When an O atom (neighbours Ga at 1.81 Å (which has 3 O), Zn at 1.98 Å (4 O), In at 2.12 Å (5 O); 2.85 Å from the defect) at an O vacancy (charge +1; the missing O was bonded to 1 In, 1 Ga and 2 Zn; nearest metals Ga at 1.9 Å, In at 2.2 Å, Zn at 2.4 Å, Zn at 2.6 Å and Ga at 3.4 Å) in amorphous phase of InGaZnO4 (270 K/ps quench) is calculated with HSE06 on r2SCAN geometries (remark: a learned potential made the glass; this form is never the stable one in HSE06), the s contribution to the local spin moment in the PAW sphere is 0.005 electrons and the spin-up minus spin-down p occupancy of the atom's PAW sphere is 0.049 electrons.